Simulation summary

Task: estimate the r2SCAN molecular dynamics result for a recoiling Si atom in Si2N2O (sinoite structure, axes c < b < a, bonded to 3 N and 1 O, 200-atom cell at 0 K, kicked along [-0.25 0.69 1], 46° from pointing at a bonded neighbour, on a line that passes 0.5 Å from the O atom 3.3 Å ahead) (remark: this method missed its lab check in oxides; from the kinematics of one head-on collision with a free atom).
Answer: threshold H ion energy for any lasting displacement damage 335 eV, threshold He ion energy for any lasting displacement damage 103 eV, threshold B ion energy for any lasting displacement damage 55.8 eV, threshold F ion energy for any lasting displacement damage 46.5 eV, threshold Ar ion energy for any lasting displacement damage 46.2 eV and threshold As ion energy for any lasting displacement damage 56.5 eV

Q: What does r2SCAN molecular dynamics give for a recoiling Sb atom in GaSb [F-43m] (bonded to 4 Ga, 144-atom cell at 0 K, kicked along [-0.08 -1 -0.75], 33° from pointing at a bonded neighbour, on a line that passes 0.7 Å from the Sb atom 4.3 Å ahead) (remark: not checked against measurements; from the kinematics of one head-on collision with a free atom)?
A: The threshold H ion energy for any lasting displacement damage is 503 eV, the threshold He ion energy for any lasting displacement damage is 133 eV, the threshold B ion energy for any lasting displacement damage is 54.7 eV, the threshold F ion energy for any lasting displacement damage is 35.1 eV, the threshold Ar ion energy for any lasting displacement damage is 22.0 eV and the threshold As ion energy for any lasting displacement damage is 17.4 eV.

Task: estimate the r2SCAN molecular dynamics result for a recoiling Sb atom in Sb2Te3 (tetradymite structure, bonded to 6 Te, 140-atom cell at 0 K, at r2SCAN+rVV10's lattice, kicked along [-1 0.39 0.61 0.14], 19° from pointing at a bonded neighbour, on a line that passes 1.0 Å from the Te atom 2.8 Å ahead) (remark: not checked against measurements; the damage lies in a narrow window, as a stronger kick left none; from the kinematics of one head-on collision with a free atom).
Answer: threshold H ion energy for any lasting displacement damage 605 eV, threshold He ion energy for any lasting displacement damage 160 eV, threshold B ion energy for any lasting displacement damage 65.8 eV, threshold F ion energy for any lasting displacement damage 42.2 eV, threshold Ar ion energy for any lasting displacement damage 26.5 eV and threshold As ion energy for any lasting displacement damage 20.9 eV